tetragonal La1 P2 Ru2 (I4/mmm) was studied in DFT-PBEsol, where its heat of formation equals -1.09 eV/atom.
orthorhombic Cs2 Pt3 Se4 (Fmmm) was studied in DFT (r2SCAN), where its heat of formation equals -0.84 eV/atom.
rhombohedral K2Sn2O3 (R-3m) was studied in DFT (r2SCAN), where its heat of formation equals -1.59 eV/atom.
Within DFT-PBEsol, monoclinic Cu2 Hf1 Zr3 (Cm) is found to have a heat of formation of -0.09 eV/atom.
Within DFT-PBEsol, trigonal Au3 Co1 Cu2 Sn6 (P3̄m1) is found to have a heat of formation of -0.13 eV/atom.
tetragonal In2 Zn1 (I4/mcm) was studied in MACE-MPA-0 (machine-learned potential), where its heat of formation equals 0.03 eV/atom.
Within DFT-PBEsol, monoclinic Al1 As2 Ga2 Sb1 (C2) is found to have a heat of formation of -0.26 eV/atom.
Within PET-OMat-S (machine-learned potential), orthorhombic Ge1 Ni2 Si1 (Pmm2) is found to have a heat of formation of -0.30 eV/atom.
Within r2SCAN+rVV10, a free-standing 2D crystal of orthorhombic Mo1 Te4 W1 (Pmmn) (thickness 1 layer) (remark: doubtful: it includes the strain energy of another functional's geometry) is found to have a heat of formation of -0.09 eV/atom.
tetragonal In1 K1 Te2 (I4/mcm) was studied in DFT-PBE, where its heat of formation equals -0.71 eV/atom.
Within PET-OMat-S (machine-learned potential), rhombohedral As3 Sn4 (R3̄m) is found to have a heat of formation of -0.08 eV/atom.
monoclinic Mo3 S4 Se3 Te1 W1 (Pm) was studied in LAK (remark: doubtful: it includes the strain energy of another functional's geometry), where its heat of formation equals -0.71 eV/atom.